{"compound": "(010) BaSr2RhO5 surface", "space_group": "Immm", "system": "8.9 Å film", "method": "PBEsol+DMFT", "largest lasting moment of a d shell in the paramagnet [μB]": 0.906, "largest instantaneous moment of a d shell [μB]": 1.582}
{"compound": "K3BiO4", "space_group": "P-1", "system": "neutral O interstitial, 32-atom cell", "method": "HSE06 hybrid DFT", "calculated widest gap near the Fermi level [eV]": 2.682, "calculated gap between filled and empty levels [eV]": 2.682}
{"compound": "zinc tetracyanidoborate", "system": "neutral C monovacancy (site 1 of 2) in a sheet, 19-atom cell", "method": "DFT (PBEsol)", "net spin moment of the cell [μB]": 2}
{"compound": "MgZn5Ge3O12", "space_group": "P1", "method": "r2SCAN meta-GGA", "remark": "doubtful", "hole mass (harmonic mean over directions) [m_e]": 4.099}
{"compound": "(11-20) GaAl5 surface", "space_group": "P-6m2", "system": "5.7 Å film", "method": "HISS+SOC", "density of states within about 0.2 eV of the Fermi level [states/eV per atom]": 0.305}
{"compound": "ZnMnAsO", "space_group": "P4/nmm", "system": "neutral O interstitial, 32-atom cell, from the pure elements", "method": "r²SCAN+rVV10", "remark": "doubtful: it includes the strain energy of another functional's geometry", "formation energy [eV]": -0.30}
{"compound": "Co4Pd2Ni", "space_group": "R3m", "system": "(11-20) surface, 3.9 Å film", "method": "EAM (force field)", "surface energy [J/m²]": 2.02}
{"compound": "HT-TiPtGe", "method": "MS-PBEl", "remark": "doubtful: it includes the strain energy of another functional's geometry", "formation energy [eV per atom]": -0.91}
{"compound": "caesium hexachloroplumbate(IV)", "space_group": "P-3", "system": "neutral Cs monovacancy, 27-atom cell", "method": "TM", "net spin moment of the cell [μB]": 1, "largest spin moment on one atom [μB]": 0.071}
{"compound": "(100) PdNiAu6 surface", "space_group": "I4/mmm", "system": "10.1 Å film", "method": "SevenNet-l3i5 (machine-learned potential)", "surface energy [J/m²]": 0.89}
{"compound": "Zr3ZnIn2", "space_group": "P4/mmm", "system": "neutral O interstitial, 24-atom cell, from the pure elements", "method": "HSE06 hybrid DFT", "remark": "doubtful: it includes the strain energy of another functional's geometry", "formation energy [eV]": -3.39}
{"compound": "PdCuAl2", "space_group": "P4/mmm", "method": "TM", "density of states within about 0.4 eV of the Fermi level [states/eV per atom]": 0.208}
{"compound": "RbKC2", "space_group": "Pnma", "method": "PET-MAD-S 1.6 (machine-learned potential)", "formation energy [eV per atom]": 0.10}
{"compound": "La3Cu4Al4", "space_group": "I-42m", "system": "Ag substituting for Cu, 1 in 12", "method": "r2SCAN meta-GGA", "lattice constant a [Å]": 7.723, "lattice constant c [Å]": 7.723, "mean distance from the doped site to its 4 nearest neighbours [Å]": 2.641, "change in volume per atom [%]": 1.065}
{"compound": "MoNi2Si3", "space_group": "Pmc2_1", "system": "neutral Ni monovacancy (next to 3 Mo, 2 Ni and 5 Si), 24-atom cell", "method": "AM05", "density of states within about 0.4 eV of the Fermi level [states/eV per atom]": 0.306}
{"compound": "akimotoite (MgSiO3)", "space_group": "R-3", "system": "Pt substituting for Mg, 1 in 8", "method": "r²SCAN+rVV10", "net spin moment of the cell [μB]": 2, "largest spin moment on one atom [μB]": 1.271}
{"compound": "lutetium oxyselenide", "space_group": "P6_3/mmc", "system": "neutral O interstitial, 30-atom cell, from the pure elements", "method": "SevenNet-0 (machine-learned potential)", "formation energy [eV]": -0.85}
{"compound": "AgZn2GaS4", "system": "thin (100)-oriented layer, about 11 Å thick ({110} on the underlying tetragonal axes)", "method": "r2SCAN meta-GGA", "ionization energy [eV]": 6.37}
{"compound": "CuSbF6", "space_group": "Fm-3m", "system": "neutral Cu interstitial, 32-atom cell", "method": "HSEsol", "net spin moment of the cell [μB]": 0.425, "largest spin moment on one atom [μB]": 0.028}
{"compound": "(110) Ag3CuAl3 surface", "space_group": "I4mm", "system": "6.3 Å film", "method": "vdW-DF-cx", "work function [eV]": 4.30}
{"compound": "Pd3NiSi4", "space_group": "Pm", "system": "neutral Si vacancy (site 3 of 4), 32-atom cell, from the pure elements", "method": "PET-OMAD-S (machine-learned potential)", "formation energy [eV]": 1.10}
{"compound": "Co2NiGa3", "space_group": "P4/mmm", "method": "DFT (PBEsol)", "volume [Å³ per atom]": 11.6}
{"compound": "ZnV2O4", "space_group": "R3m", "system": "neutral Zn monovacancy (4-fold site), 28-atom cell, from the pure elements", "method": "DFT (PBEsol)", "formation energy [eV]": 0.89}
{"compound": "TaNi6Cu5", "space_group": "P2/m", "system": "neutral Cu-on-Ni antisite defect (next to 7 Cu, 4 Ni and 1 Ta), 24-atom cell", "method": "DFT (PBEsol)", "density of states within about 0.4 eV of the Fermi level [states/eV per atom]": 0.584}